Calculated properties

AgSn2Te3 (P-3m1), (01-12) surface
functional: DFT (r2SCAN)
E_vac − E_F: 4.73 eV

RuNbO₄ (I4₁md), (1 1 0) facet
functional: DFT (r2SCAN)
E_vac − E_F: 6.23 eV